Calculations on I at a vacancy trap on the Si sublattice of iridium monosilicide (IrSi) (Pnma) (I next to 6 Ir and 4 Si) with RPBE on rescaled r²SCAN geometries (remark: not checked against measurements; the lowest interstitial has a host atom off its site, which may take a high barrier to reach; the small cell strains the interstitial, raising its energy) yield an E_b of interstitial I to the vacancy (no ZPE, E_b > 0 for attraction) of 4.88 eV and an E_b(I–vacancy) for interstitial I (positive = bound, incl. r²SCAN ZPE) of 4.88 eV.